{"formula": "vacant arsenic site near the boundary between the HfO2 overlayer and indium-terminated InAs(001)", "case": "interface 1 (HfO2 on the upper cation-terminated (001) face of InAs), 5.0 Å into InAs, bonded to 4 In", "xc": "HSE06", "remark": "one site in one model; one charge is only metastable; this method missed its lab check", "thermodynamic charge transition level ε(+1/-1) referenced to the InAs valence band maximum [eV]": 0.66, "E_C − E_t (+1/-1, InAs) [eV]": -0.42, "ε(+1/-1) − E_VBM, a-HfO2 [eV]": 3.18, "E_C − E_t (+1/-1, a-HfO2) [eV]": 2.37, "thermodynamic charge transition level ε(0/-1) referenced to the InAs valence band maximum [eV]": 0.52, "E_C − E_t (0/-1, InAs) [eV]": -0.27}